Crystal  Theory  Remark  Binding energy at the most stable site, relative to the free atom (positive = bound) [eV]  Saddle-point energy for permeation relative to the free atom [eV]  Energy at the most stable site relative to an adatom on the pristine sheet [eV]  Energy difference between the penetration transition state and an adatom on the pristine sheet, positive if the transition state is higher [eV]
one Mo atom on free-standing monolayer 1H-MoS2 with O in place of one S of the upper face  HSE06+rVV10 on r²SCAN+rVV10 geometries  the same calculation in r2SCAN+rVV10 missed its lab check  2.59  0.40  -1.38  1.61